rev-vdW-DF2 run on CH2CHCO* → CHCHCO* + H* on Ru(0001) (remark: this method missed its lab check) finished: intrinsic activation energy of the surface step, from the adsorbed reactant = 0.21 eV
RPBE//rev-vdW-DF2 run on CCHCHCHCCC* → CCCHCHCCC* + H* on Mo(110) (remark: the barrier may be far too high, as the path may not begin at the reactant's lowest pose) finished: intrinsic activation energy of the surface step, from the adsorbed reactant = 0.61 eV